With PBEsol on HSE06 geometries, we obtain for substitutional Mg on the Si site in 4H-SiC (4H polytype, charge 0, spin 1, on the quasi-cubic site of Si, about Cs symmetry, nucleus: Mg with 4 C at 2.06 to 2.15 Å, part of the defect, 2.15 Å from the atom with the most spin) (remark: the isotropic part lacks core polarization) an isotropic hyperfine constant a(²⁵Mg) of 2.65 MHz and a ²⁵Mg axial hyperfine parameter b (A∥ = a + 2b) of 1.26 MHz. Calculations on substitutional C on the O site in MgO [No. 225] (charge +2, spin 1, about C2v symmetry, nucleus: Mg with 5 O at 2.01 to 2.14 Å and 1 C at 2.29 Å, 2.29 Å from the atom with the most spin, mean of 2 alike) with DD-PBE0 on HSE06 geometries (remark: this charge is never the stable one; the isotropic part lacks core polarization) yield an isotropic hyperfine constant a(²⁵Mg) of -5.09 MHz and a ²⁵Mg axial hyperfine parameter b (A∥ = a + 2b) of -1.04 MHz. With HSE06, we obtain for a missing O atom complexed with substitutional Mg on the Si site in low quartz (SiO2) (charge -1, spin 1/2, about C1 symmetry, nucleus: Mg with 3 O at 1.82 to 1.85 Å, part of the defect, 3.22 Å from the atom with the most spin) (remark: the isotropic part lacks core polarization) an isotropic hyperfine constant a(²⁵Mg) of -2.78 MHz and a ²⁵Mg axial hyperfine parameter b (A∥ = a + 2b) of -0.79 MHz. With DD-PBE0 on HSE06 geometries, we obtain for H in an interstitial position complexed with substitutional Mg on the Al site in α-Al2O3 (charge +2, spin 1, about C1 symmetry, nucleus: Mg with 6 O at 1.89 to 2.18 Å, part of the defect, 3.32 Å from the atom with the most spin) (remark: the isotropic part lacks core polarization) an isotropic hyperfine constant a(²⁵Mg) of 0.07 MHz and a ²⁵Mg axial hyperfine parameter b (A∥ = a + 2b) of -0.08 MHz. Calculations on substitutional Mg on the Ti site in antiferrodistortive TiSrO3 (charge -1, spin 1/2, about C1 symmetry, nucleus: Mg with 6 O at 2.02 to 2.10 Å, part of the defect, 2.1 Å from the atom with the most spin) with r²SCAN on HSE06 geometries (remark: this charge is never the stable one; some of the distortion may be the host's own; the isotropic part lacks core polarization) yield an isotropic hyperfine constant a(²⁵Mg) of 0.66 MHz and a ²⁵Mg axial hyperfine parameter b (A∥ = a + 2b) of -0.37 MHz. Calculations on a substitutional Mg dopant in diamond cubic Si [No. 227] (charge +1, spin 3/2, about Td symmetry, nucleus: Mg with 4 Si at 2.59 to 2.62 Å, part of the defect and with the most spin) with r²SCAN on HSE06 geometries (remark: a mean over unlike nuclei or directions; the isotropic part lacks core polarization) yield an isotropic hyperfine constant a(²⁵Mg) of 0.16 MHz and a ²⁵Mg axial hyperfine parameter b (A∥ = a + 2b) of 0.00 MHz. Calculations on a substitutional Mg dopant in C [No. 227] (charge 0, spin 1, about C3v symmetry, nucleus: Mg with 12 C at 1.83 to 2.56 Å, part of the defect, 1.86 Å from the atom with the most spin) with r²SCAN on HSE06 geometries (remark: the isotropic part lacks core polarization) yield an isotropic hyperfine constant a(²⁵Mg) of 7.68 MHz and a ²⁵Mg axial hyperfine parameter b (A∥ = a + 2b) of 3.49 MHz. Calculations on substitutional O on the N site complexed with substitutional Mg on the Si site in beta-Si3N4 [No. 176] (charge 0, spin 1/2, on the N site with 3 Si at a mean 1.74 Å, about C1 symmetry, nucleus: Mg with 3 N at 1.91 to 2.00 Å and 1 O at 1.96 Å, part of the defect, 2.0 Å from the atom with the most spin) with DD-PBE0 on HSE06 geometries (remark: the isotropic part lacks core polarization) yield an isotropic hyperfine constant a(²⁵Mg) of 3.12 MHz and a ²⁵Mg axial hyperfine parameter b (A∥ = a + 2b) of -0.18 MHz. With r²SCAN on HSE06 geometries, we obtain for F in an interstitial position complexed with substitutional Mg on the Zn site in ZnGaInO4 [No. 10] (Ga and Zn ordered in rows, charge 0, spin 1/2, about C1 symmetry, nucleus: Mg with 1 F at 1.88 Å and 5 O at 1.96 to 2.18 Å, part of the defect, 2.18 Å from the atom with the most spin) (remark: a lower, rearranged state exists; the isotropic part lacks core polarization) an isotropic hyperfine constant a(²⁵Mg) of 0.93 MHz and a ²⁵Mg axial hyperfine parameter b (A∥ = a + 2b) of -0.35 MHz. With PBEsol on HSE06 geometries, we obtain for Mg on In's site next to a vacancy of In in bixbyite In2O3 [Ia-3] (charge 0, spin 1, on the In site with 6 O at a mean 2.18 Å and the In site with 6 O at a mean 2.19 Å, about C1 symmetry, nucleus: Mg with 5 O at 2.00 to 2.16 Å, part of the defect, 2.84 Å from the atom with the most spin) (remark: the isotropic part lacks core polarization) an isotropic hyperfine constant a(²⁵Mg) of 0.07 MHz and a ²⁵Mg axial hyperfine parameter b (A∥ = a + 2b) of -0.15 MHz. Calculations on substitutional Mg on the Sn site in cassiterite (SnO2) (charge -1, spin 1/2, about Cs symmetry, nucleus: Mg with 6 O at 2.02 to 2.20 Å, part of the defect, 2.2 Å from the atom with the most spin) with PBEsol on HSE06 geometries (remark: the isotropic part lacks core polarization) yield an isotropic hyperfine constant a(²⁵Mg) of 1.52 MHz and a ²⁵Mg axial hyperfine parameter b (A∥ = a + 2b) of -0.11 MHz.